Relaxed structures from a DFT study of interstitial Ti at the 30° Shockley partial in Ge (Fd-3m)

They can include metastable forms and reference structures, such as a clean host or a free molecule. Learned potentials proposed many of the starting structures, and made any amorphous part.

The defect in the dipole's cell (Ge576Ti, charge +2, net moment 1.1 μB), relaxed in r2SCAN:
577
Lattice="21.4749 -19.7064 0.976 20.3655 19.7064 -0.8394 0 0 16.0607" pbc="T T T"
Ge 12.508 6.922 -0.277
Ge 12.522 9.399 -0.318
Ge 28.769 10.254 -0.287
Ge 17.221 6.146 -0.165
Ge 26.49 6.964 -0.203
Ge 19.523 9.419 -0.15
Ge 26.469 9.415 -0.207
Ge 14.855 10.228 -0.209
Ge 21.842 10.235 -0.15
Ge 14.887 12.7 -0.178
Ge 21.937 2.863 -0.061
Ge 17.275 3.687 -0.098
Ge 24.239 3.688 -0.092
Ge 24.184 6.143 -0.145
Ge 19.542 6.96 -0.139
Ge 21.852 12.695 -0.115
Ge 17.225 13.514 -0.117
Ge 24.166 13.517 -0.148
Ge 24.205 15.974 -0.075
Ge 17.304 15.974 -0.022
Ge 19.636 16.811 -0.012
Ge 15.196 0.405 0.07
Ge 22.04 0.407 0.053
Ge 12.932 -0.428 0.151
Ge 12.966 -2.899 0.284
Ge 26.884 -2.866 0.255
Ge 29.326 -6.955 0.432
Ge 10.745 -6.3 0.458
Ge 31.663 -6.104 0.548
Ge 10.737 -3.894 0.456
Ge 31.669 -3.608 0.467
Ge 8.408 -7.021 0.58
Ge 6.141 -2.893 0.699
Ge 34.034 -2.825 0.901
Ge 6.207 -0.408 0.876
Ge 3.952 0.431 0.979
Ge 41.307 -0.422 1.12
Ge 39.026 0.425 1.186
Ge 4.237 2.889 1.208
Ge 6.604 3.689 1.283
Ge 34.269 -0.376 1.357
Ge 6.649 6.156 1.372
Ge 34.561 3.787 1.509
Ge 34.584 6.223 1.547
Ge 8.997 6.938 1.583
Ge 11.347 10.261 1.65
Ge 32.259 3.006 1.71
Ge 29.957 7.008 1.661
Ge 29.943 9.449 1.687
Ge 9.6 -0.652 1.79
Ge 11.434 2.809 1.754
Ge 13.755 3.665 1.835
Ge 27.708 3.7 1.834
Ge 13.713 6.129 1.754
Ge 27.664 6.156 1.789
Ge 16.039 6.956 1.829
Ge 16.03 9.42 1.811
Ge 25.309 10.233 1.808
Ge 25.311 12.683 1.839
Ge 18.453 2.865 1.933
Ge 25.414 2.868 1.912
Ge 20.765 3.683 1.934
Ge 20.708 6.141 1.877
Ge 23.021 6.958 1.863
Ge 22.999 9.413 1.853
Ge 18.358 10.235 1.857
Ge 18.377 12.697 1.893
Ge 20.702 13.518 1.904
Ge 23.245 -0.415 2.049
Ge 30.094 -0.393 1.989
Ge 25.545 0.412 2.001
Ge 20.762 15.977 1.987
Ge 23.081 16.809 1.96
Ge 16.282 -0.418 2.131
Ge 11.748 0.384 2.133
Ge 18.581 0.41 2.085
Ge 18.773 -16.809 2.203
Ge 21.094 -15.981 2.178
Ge 21.061 -3.687 2.204
Ge 16.414 -2.875 2.222
Ge 23.373 -2.87 2.203
Ge 21.142 -13.521 2.254
Ge 16.528 -12.679 2.312
Ge 23.468 -12.706 2.268
Ge 16.525 -10.23 2.336
Ge 23.481 -10.243 2.299
Ge 18.837 -9.415 2.296
Ge 25.81 -9.432 2.346
Ge 18.81 -6.961 2.281
Ge 25.795 -6.967 2.324
Ge 14.17 -6.163 2.346
Ge 21.123 -6.144 2.268
Ge 14.122 -3.709 2.289
Ge 28.079 -3.681 2.308
Ge 32.24 0.65 2.345
Ge 28.123 -6.146 2.406
Ge 9.58 -3.008 2.43
Ge 30.4 -2.819 2.386
Ge 30.492 -10.283 2.515
Ge 11.894 -9.457 2.456
Ge 11.879 -7.018 2.478
Ge 32.842 -6.958 2.589
Ge 7.254 -6.217 2.607
Ge 7.277 -3.777 2.653
Ge 35.189 -6.167 2.789
Ge 7.581 0.377 2.801
Ge 35.244 -3.699 2.883
Ge 37.612 -2.893 2.957
Ge 2.839 -0.424 2.98
Ge 0.557 0.421 3.045
Ge 37.899 -0.435 3.179
Ge 35.643 0.406 3.281
Ge 7.803 2.825 3.272
Ge 35.701 2.892 3.455
Ge 10.176 6.079 3.627
Ge 33.427 7.022 3.571
Ge 10.173 3.583 3.687
Ge 31.095 3.893 3.68
Ge 31.091 6.298 3.685
Ge 12.51 6.935 3.731
Ge 12.513 9.421 3.687
Ge 28.788 10.236 3.727
Ge 28.863 2.901 3.842
Ge 26.498 6.98 3.8
Ge 26.474 9.428 3.803
Ge 14.85 10.236 3.806
Ge 14.874 12.709 3.833
Ge 14.948 2.851 3.884
Ge 21.943 2.867 3.949
Ge 17.269 3.679 3.921
Ge 24.246 3.688 3.916
Ge 17.216 6.14 3.853
Ge 24.195 6.145 3.866
Ge 19.538 6.956 3.879
Ge 19.524 9.416 3.865
Ge 21.844 10.235 3.865
Ge 21.86 12.695 3.898
Ge 17.213 13.516 3.903
Ge 24.178 13.515 3.866
Ge 24.231 15.975 3.936
Ge 28.892 0.43 3.955
Ge 17.27 15.978 3.989
Ge 19.608 16.81 4.006
Ge 19.788 -0.411 4.082
Ge 26.631 -0.41 4.062
Ge 15.072 0.4 4.12
Ge 22.086 0.411 4.053
Ge 22.226 -16.813 4.179
Ge 17.638 -15.974 4.23
Ge 24.564 -15.985 4.198
Ge 17.586 -3.693 4.228
Ge 24.548 -3.694 4.235
Ge 19.887 -2.867 4.197
Ge 12.764 -0.455 4.23
Ge 17.674 -13.517 4.299
Ge 24.622 -13.523 4.279
Ge 19.989 -12.698 4.269
Ge 26.961 -12.714 4.344
Ge 19.993 -10.239 4.3
Ge 22.313 -9.425 4.302
Ge 15.343 -6.967 4.342
Ge 22.289 -6.965 4.286
Ge 24.61 -6.153 4.312
Ge 17.648 -6.147 4.289
Ge 12.968 -2.901 4.307
Ge 26.861 -2.859 4.267
Ge 13.066 -10.255 4.434
Ge 26.985 -10.244 4.368
Ge 15.366 -9.417 4.352
Ge 29.329 -6.951 4.441
Ge 29.324 -9.434 4.492
Ge 10.698 -6.17 4.482
Ge 10.68 -3.707 4.489
Ge 31.673 -3.602 4.46
Ge 8.406 -7.022 4.596
Ge 31.665 -6.097 4.55
Ge 6.189 -2.924 4.706
Ge 6.406 -0.457 4.822
Ge 34.059 -2.857 4.88
Ge 4.105 0.41 4.942
Ge 32.306 0.648 4.908
Ge 34.434 -0.427 5.247
Ge 41.236 -0.425 5.175
Ge 38.951 0.419 5.246
Ge 4.26 2.879 5.21
Ge 6.619 3.68 5.277
Ge 6.658 6.151 5.375
Ge 34.586 3.784 5.479
Ge 32.291 2.996 5.585
Ge 34.594 6.221 5.55
Ge 9.002 6.936 5.592
Ge 29.951 7.02 5.732
Ge 29.942 9.457 5.734
Ge 11.342 10.267 5.665
Ge 11.403 2.793 5.783
Ge 27.685 3.739 5.829
Ge 13.7 6.121 5.768
Ge 27.65 6.184 5.805
Ge 16.031 6.949 5.844
Ge 16.027 9.416 5.823
Ge 25.311 10.226 5.827
Ge 30.248 -0.34 5.881
Ge 18.46 2.865 5.946
Ge 25.403 2.877 5.935
Ge 13.736 3.65 5.851
Ge 20.77 3.683 5.947
Ge 20.713 6.14 5.89
Ge 23.025 6.956 5.874
Ge 23 9.411 5.868
Ge 18.357 10.231 5.87
Ge 18.379 12.694 5.904
Ge 25.307 12.675 5.862
Ge 20.706 13.516 5.914
Ge 20.766 15.976 5.989
Ge 23.09 16.81 5.961
Ge 16.322 -0.42 6.097
Ge 23.214 -0.412 6.096
Ge 18.611 0.41 6.068
Ge 25.503 0.42 6.063
Ge 18.758 -16.813 6.222
Ge 21.083 -15.981 6.199
Ge 21.05 -3.689 6.218
Ge 16.423 -2.876 6.229
Ge 23.355 -2.868 6.214
Ge 21.136 -13.521 6.272
Ge 16.533 -12.677 6.318
Ge 23.462 -12.701 6.286
Ge 16.526 -10.228 6.349
Ge 23.48 -10.238 6.315
Ge 18.838 -9.415 6.312
Ge 18.809 -6.961 6.3
Ge 25.799 -6.959 6.337
Ge 21.121 -6.145 6.286
Ge 14.131 -3.711 6.311
Ge 28.078 -3.663 6.312
Ge 30.398 -2.772 6.348
Ge 11.574 0.358 6.255
Ge 11.894 -9.456 6.443
Ge 25.811 -9.426 6.363
Ge 11.883 -7.02 6.441
Ge 14.177 -6.164 6.354
Ge 28.13 -6.134 6.412
Ge 30.491 -10.284 6.527
Ge 32.823 -6.95 6.609
Ge 7.247 -6.224 6.629
Ge 9.549 -2.997 6.58
Ge 7.255 -3.786 6.703
Ge 35.174 -6.184 6.818
Ge 35.241 -3.715 6.882
Ge 2.907 -0.422 6.934
Ge 7.394 0.416 6.925
Ge 37.597 -2.885 6.988
Ge 0.621 0.421 7.011
Ge 37.763 -0.417 7.243
Ge 9.53 -0.646 7.255
Ge 35.463 0.452 7.322
Ge 7.766 2.847 7.306
Ge 35.658 2.922 7.476
Ge 10.166 6.083 7.645
Ge 33.433 7.023 7.578
Ge 10.154 3.59 7.708
Ge 31.153 3.704 7.671
Ge 31.143 6.17 7.694
Ge 12.505 6.932 7.744
Ge 12.515 9.414 7.695
Ge 28.77 10.254 7.746
Ge 28.844 2.954 7.829
Ge 26.489 6.968 7.829
Ge 26.469 9.417 7.826
Ge 14.852 10.231 7.819
Ge 29.035 0.528 7.857
Ge 14.962 2.853 7.894
Ge 17.277 3.686 7.933
Ge 24.238 3.691 7.938
Ge 17.223 6.145 7.866
Ge 24.184 6.145 7.886
Ge 19.544 6.959 7.892
Ge 19.525 9.418 7.881
Ge 21.844 10.235 7.881
Ge 14.88 12.703 7.851
Ge 21.853 12.694 7.915
Ge 17.219 13.517 7.913
Ge 24.167 13.515 7.883
Ge 26.752 -0.396 8.041
Ge 21.937 2.864 7.969
Ge 17.29 15.979 7.998
Ge 24.207 15.973 7.955
Ge 19.629 16.811 8.012
Ge 19.741 -0.414 8.111
Ge 15.197 0.405 8.101
Ge 22.039 0.408 8.085
Ge 22.241 -16.813 8.184
Ge 17.619 -15.979 8.249
Ge 24.577 -15.987 8.201
Ge 17.581 -3.69 8.248
Ge 24.534 -3.685 8.238
Ge 19.883 -2.869 8.217
Ge 12.932 -0.428 8.182
Ge 17.662 -13.518 8.314
Ge 24.628 -13.526 8.287
Ge 19.982 -12.701 8.287
Ge 19.993 -10.241 8.315
Ge 22.313 -9.424 8.319
Ge 22.295 -6.963 8.301
Ge 17.638 -6.146 8.306
Ge 24.617 -6.147 8.327
Ge 12.968 -2.898 8.316
Ge 26.845 -2.855 8.261
Ge 26.967 -12.723 8.353
Ge 26.984 -10.251 8.381
Ge 13.05 -10.237 8.447
Ge 15.361 -9.423 8.367
Ge 15.332 -6.972 8.36
Ge 31.604 -3.598 8.416
Ge 29.321 -9.44 8.505
Ge 29.317 -6.955 8.452
Ge 10.746 -6.299 8.489
Ge 10.739 -3.893 8.488
Ge 8.409 -7.021 8.612
Ge 31.646 -6.094 8.578
Ge 6.142 -2.894 8.729
Ge 34.062 -2.844 8.89
Ge 6.207 -0.408 8.906
Ge 3.95 0.431 9.008
Ge 41.306 -0.423 9.144
Ge 39.026 0.429 9.205
Ge 4.236 2.888 9.237
Ge 6.604 3.688 9.312
Ge 34.335 -0.322 9.391
Ge 6.648 6.155 9.401
Ge 34.569 3.774 9.529
Ge 34.582 6.217 9.568
Ge 8.997 6.937 9.612
Ge 32.256 3.022 9.744
Ge 29.957 7.01 9.697
Ge 29.943 9.451 9.723
Ge 11.348 10.258 9.671
Ge 9.6 -0.652 9.822
Ge 11.433 2.811 9.783
Ge 13.711 6.133 9.778
Ge 27.662 6.163 9.826
Ge 16.029 9.42 9.839
Ge 25.311 10.23 9.843
Ge 30.009 -0.338 9.933
Ge 25.41 2.873 9.945
Ge 13.754 3.668 9.861
Ge 27.702 3.71 9.873
Ge 20.709 6.14 9.909
Ge 16.039 6.956 9.858
Ge 23.022 6.957 9.896
Ge 23 9.413 9.885
Ge 18.357 10.236 9.885
Ge 18.376 12.699 9.922
Ge 25.312 12.68 9.872
Ge 20.702 13.519 9.932
Ge 25.546 0.417 10.036
Ge 18.454 2.864 9.965
Ge 20.767 3.682 9.966
Ge 20.758 15.979 10.014
Ge 23.078 16.809 9.987
Ge 23.246 -0.414 10.081
Ge 18.583 0.409 10.117
Ge 18.774 -16.805 10.227
Ge 21.095 -15.98 10.205
Ge 21.06 -3.688 10.235
Ge 23.37 -2.869 10.237
Ge 16.283 -0.418 10.162
Ge 11.748 0.385 10.163
Ge 21.141 -13.521 10.283
Ge 16.527 -12.684 10.339
Ge 23.467 -12.707 10.297
Ge 23.479 -10.244 10.33
Ge 18.836 -9.418 10.325
Ge 18.81 -6.962 10.311
Ge 21.123 -6.145 10.299
Ge 14.125 -3.708 10.321
Ge 27.971 -3.703 10.322
Ge 16.418 -2.875 10.254
Ge 30.207 -2.76 10.269
Ge 16.524 -10.233 10.364
Ge 25.807 -9.436 10.377
Ge 25.791 -6.971 10.356
Ge 14.171 -6.163 10.377
Ge 28.126 -6.165 10.44
Ge 32.222 0.642 10.368
Ge 30.491 -10.284 10.542
Ge 11.895 -9.457 10.486
Ge 11.88 -7.018 10.509
Ge 9.58 -3.007 10.462
Ge 32.833 -6.963 10.62
Ge 7.253 -6.216 10.638
Ge 7.276 -3.777 10.684
Ge 35.18 -6.171 10.82
Ge 7.58 0.378 10.831
Ti 32.571 -2.089 10.927
Ge 35.275 -3.701 10.953
Ge 37.629 -2.865 10.985
Ge 2.836 -0.424 11.008
Ge 0.552 0.421 11.074
Ge 37.921 -0.412 11.213
Ge 35.682 0.463 11.32
Ge 7.801 2.825 11.303
Ge 35.718 2.933 11.491
Ge 33.431 7.014 11.599
Ge 10.172 3.584 11.716
Ge 31.09 3.877 11.723
Ge 10.175 6.079 11.656
Ge 31.095 6.29 11.717
Ge 12.515 9.416 11.713
Ge 12.511 6.933 11.757
Ge 26.501 6.972 11.844
Ge 26.475 9.423 11.84
Ge 14.85 10.236 11.833
Ge 28.787 10.238 11.76
Ge 14.947 2.854 11.913
Ge 28.859 2.89 11.877
Ge 17.215 6.14 11.883
Ge 24.195 6.143 11.9
Ge 19.537 6.956 11.908
Ge 19.523 9.417 11.895
Ge 21.842 10.236 11.895
Ge 14.877 12.711 11.864
Ge 21.859 12.696 11.928
Ge 17.214 13.521 11.932
Ge 24.177 13.516 11.896
Ge 28.912 0.419 11.998
Ge 21.945 2.865 11.983
Ge 17.268 3.679 11.951
Ge 24.248 3.686 11.953
Ge 17.271 15.984 12.025
Ge 24.228 15.976 11.965
Ge 19.61 16.813 12.034
Ge 19.79 -0.412 12.114
Ge 26.639 -0.407 12.095
Ge 15.072 0.402 12.15
Ge 22.089 0.41 12.088
Ge 22.224 -16.814 12.208
Ge 24.562 -15.987 12.227
Ge 19.891 -2.868 12.232
Ge 17.657 -15.96 12.261
Ge 17.68 -13.507 12.329
Ge 24.619 -13.526 12.309
Ge 19.994 -12.693 12.3
Ge 19.995 -10.236 12.331
Ge 22.315 -9.423 12.334
Ge 22.289 -6.964 12.317
Ge 24.611 -6.152 12.346
Ge 17.649 -6.148 12.319
Ge 17.589 -3.693 12.261
Ge 24.542 -3.693 12.273
Ge 12.968 -2.901 12.337
Ge 26.853 -2.856 12.324
Ge 12.764 -0.454 12.261
Ge 26.958 -12.721 12.374
Ge 26.979 -10.253 12.399
Ge 15.367 -9.42 12.382
Ge 15.343 -6.969 12.372
Ge 13.067 -10.26 12.463
Ge 29.319 -9.452 12.522
Ge 29.321 -6.974 12.488
Ge 10.698 -6.171 12.513
Ge 10.68 -3.708 12.52
Ge 8.405 -7.02 12.628
Ge 31.682 -6.208 12.637
Ge 31.733 -3.761 12.575
Ge 6.186 -2.923 12.735
Ge 6.403 -0.457 12.852
Ge 34.197 -2.813 13.004
Ge 4.102 0.41 12.972
Ge 32.331 0.569 12.97
Ge 41.239 -0.422 13.209
Ge 4.258 2.878 13.24
Ge 34.542 -0.373 13.322
Ge 38.957 0.428 13.294
Ge 6.617 3.678 13.308
Ge 6.657 6.148 13.406
Ge 34.588 3.778 13.522
Ge 32.296 2.964 13.609
Ge 34.588 6.218 13.585
Ge 9.002 6.932 13.624
Ge 11.356 10.228 13.711
Ge 11.402 2.793 13.813
Ge 13.699 6.122 13.799
Ge 27.658 6.159 13.846
Ge 29.952 7.014 13.763
Ge 29.942 9.453 13.763
Ge 30.259 -0.417 13.922
Ge 13.735 3.651 13.882
Ge 27.7 3.703 13.885
Ge 20.711 6.141 13.921
Ge 16.03 6.95 13.873
Ge 23.024 6.957 13.906
Ge 16.026 9.417 13.852
Ge 22.998 9.412 13.898
Ge 18.355 10.232 13.899
Ge 25.309 10.227 13.858
Ge 18.38 12.694 13.933
Ge 25.306 12.677 13.893
Ge 20.705 13.517 13.944
Ge 18.459 2.865 13.976
Ge 25.407 2.87 13.97
Ge 20.769 3.683 13.978
Ge 20.764 15.977 14.021
Ge 23.088 16.812 13.991
Ge 16.321 -0.42 14.127
Ge 23.221 -0.416 14.129
Ge 18.61 0.41 14.099
Ge 25.512 0.414 14.102
Ge 21.086 -15.979 14.231
Ge 18.762 -16.805 14.259
Ge 21.137 -13.519 14.303
Ge 23.463 -12.701 14.317
Ge 23.48 -10.24 14.346
Ge 18.837 -9.417 14.343
Ge 18.808 -6.962 14.331
Ge 21.12 -6.146 14.318
Ge 14.13 -3.712 14.341
Ge 21.055 -3.689 14.255
Ge 16.422 -2.876 14.26
Ge 23.364 -2.871 14.259
Ge 11.573 0.359 14.284
Ge 16.532 -12.681 14.351
Ge 16.525 -10.231 14.381
Ge 25.81 -9.43 14.394
Ge 25.796 -6.965 14.37
Ge 14.176 -6.166 14.384
Ge 28.098 -3.679 14.353
Ge 30.444 -2.852 14.423
Ge 11.895 -9.461 14.473
Ge 11.883 -7.024 14.471
Ge 28.128 -6.147 14.455
Ge 30.493 -10.29 14.562
Ge 9.547 -2.997 14.61
Ge 32.851 -7.007 14.676
Ge 7.245 -6.221 14.659
Ge 7.253 -3.785 14.733
Ge 35.186 -6.18 14.847
Ge 35.278 -3.71 15.009
Ge 37.619 -2.88 15.032
Ge 2.907 -0.421 14.967
Ge 0.622 0.422 15.046
Ge 7.392 0.415 14.955
Ge 9.529 -0.646 15.284
Ge 37.761 -0.407 15.288
Ge 7.765 2.847 15.337
Ge 35.478 0.499 15.436
Ge 35.672 2.953 15.529
Ge 33.431 7.017 15.614
Ge 10.153 3.589 15.74
Ge 31.159 3.686 15.706
Ge 10.166 6.081 15.678
Ge 31.142 6.156 15.716
Ge 29.073 0.429 15.947
Ge 14.961 2.854 15.925
Ge 28.869 2.881 15.88
Ge 19.741 -0.414 16.141
Ge 26.761 -0.414 16.077
Ge 22.241 -16.812 16.217
Ge 24.577 -15.987 16.232
Ge 19.881 -2.87 16.249
Ge 17.63 -15.963 16.286
Ge 17.669 -13.508 16.349
Ge 24.629 -13.525 16.318
Ge 19.987 -12.695 16.319
Ge 19.996 -10.237 16.347
Ge 22.316 -9.422 16.35
Ge 22.295 -6.962 16.332
Ge 17.637 -6.147 16.336
Ge 17.579 -3.691 16.279
Ge 24.561 -3.688 16.28
Ge 26.968 -12.723 16.384
Ge 26.986 -10.251 16.412
Ge 15.36 -9.426 16.399
Ge 15.331 -6.974 16.39
Ge 24.617 -6.149 16.359
Ge 13.048 -10.242 16.479
Ge 29.324 -9.439 16.538
